compound	space group	system	method	average outward displacement of the defect's nearest neighbors [Å]	maximum change in position of a host atom [Å]
SiGe	P$\bar{6}$m2	neutral antisite Si on the Ge sublattice (next to 3 Ge and 1 Si), 32-atom simulation cell	PBE	-0.038	0.045